Calculated properties

adsorbate-free c(4×4)β AlAs(001), neutral C atom on As's site, 1.28 nm² cell by r2SCAN+rVV10 (remark: a carrier lies partly on the slab's underside) => bond-averaged d(C–host) for C in the surface atomic layer 1.96 Å, mean length of the C atom's bonds to the host (in the second atomic layer (a fourfold site next to two anions)) 2.02 Å, mean length of the C atom's bonds to the host (in the second atomic layer (a threefold site next to one anion)) 1.96 Å, average C bond length to host neighbours, 4th atomic layer 1.98 Å, mean distance from carbon in the sixth atomic layer to its bonded host neighbours 2.01 Å, mean length of the C atom's bonds to the host (in the eighth atomic layer) 2.01 Å